Calculated properties

Q: What does GGA-PBEsol give for PbLiNaO₃ (C2/m, No. 12)?
A: The density ρ is 6.46 g/cc.

Task: estimate the r²SCAN result for PdMgLu (P6̄2m, No. 189).
Answer: density ρ 8.23 g/cc, ΔE vs. competing phases -11 meV per atom, cohesive energy per atom 4.05 eV per atom and density of states at the Fermi level 0.66 per eV per atom